Crystal, Symmetry, System, Method, Result
trigonal CdSb7As, P3m1, -, r2SCAN+rVV10, spectral bandwidth of optical hyperbolicity 0.00 eV; chroma 3; CIE L* 90; a* (CIE 1976 L*a*b*) -2; yellowness (b*) -3; lowest plasma energy ħω_p over all polarisations 2.30 eV
Zr2Pb2C, P-3m1, -, "r2SCAN+rVV10, from the optical spectrum", plasma frequency ωp of the free electrons 4.51 eV
AgCu2PSe4, Pmn21, temperature: 300, "Boltzmann equation in PET-MAD, on a structure that the potential relaxed and DFT didn't", "orientationally averaged κph at T = 300 K from the BTE with MLIP force constants 0.59 W/(m K); lattice thermal conductivity along the most conductive direction at 300 K from the Boltzmann transport equation with a machine-learned potential 0.64 W/(m K); lowest directional lattice thermal conductivity at 300 K from the Boltzmann transport equation with a machine-learning interatomic potential 0.53 W/(m K); κph anisotropy ratio (max/min, 300 K, MLFF + BTE) 1.22; average lattice thermal conductivity without isotope scattering at 300 K from the Boltzmann transport equation with a machine-learned interatomic potential 0.59 W/(m K); mean relative phonon linewidth at 300 K (BTE, machine-learning potential) 6.9 %"
hexagonal BaYbIn4, P-6m2, -, PBE, crystal density 6.96 g cm⁻³; decomposition energy ΔEd (compound minus competing phases) 19 meV per atom; E_coh per atom 2.58 eV/atom; total density of states (TDOS) at EF 0.38 per eV per atom
rhombohedral SrCaTi2O6, R3, -, r2SCAN, "highest Γ-point phonon frequency without LO–TO splitting 832 cm-1; position of the strongest Raman peak between 120 and 400 cm⁻¹ 252 cm-1; dS/dΩ of the strongest Raman line within 120–400 cm⁻¹ 2052.0 10⁻⁹ per cm and steradian; total Raman dS/dΩ (non-LO modes, 120–400 cm⁻¹) 5521.2 10⁻⁹ per cm and steradian; integrated intensity of the strongest Raman peak between 120 and 400 cm⁻¹ relative to the whole spectrum 28 %"
gamma''-NbNi3, -, compare: structure, RPBE against the same structure, ΔE (RPBE) relative to the lower-lying structure in the trial report 7 meV per atom
monoclinic LiUNbO6, P2_1/c, -, r2SCAN, E_form -3.0 eV/atom
BaSrCa2Te4, P63/mmc, -, HSE06, calculated min. direct gap 3.07 eV
Ra2Ba2P2O, I4/mmm, -, "an independent-particle absorption spectrum (r2SCAN, shifted to r2SCAN+rVV10's gap)", calculated absorption onset offset E_onset − Eg 0.07 eV
InTaS2, P63/mmc, -, r2SCAN, E_form -1.0 eV/atom
Bi3(TeO6)(BO3), P63, -, r2SCAN, E_form -1.6 eV/atom
hexagonal RbCuTe, P6_3/mmc, -, "PBEsol, quasi-harmonic to first order", average linear thermal expansion coefficient at 300 K (PBEsol) 21.4 ppm/°C; PBEsol Grüneisen parameter γ at 300 K 1.38